| Crystal | System | Functional | Remark | EC − ε(+1/-1) with each charge state at its lowest-energy site [eV] |
|---|---|---|---|---|
| amorphous InGaZnO4 containing an H_i defect | mean over samples | DD-PBE0 | a learned potential made the glass; not checked against measurements; some of its traps are shallow in r2SCAN, and may ionise in a larger cell | -0.17 |